First-principles data

At the HISS level, a Heusler Cu2GaSc(110) slab (8.6-Å-thick slab) shows a calculated energy band gap of 0.00 eV.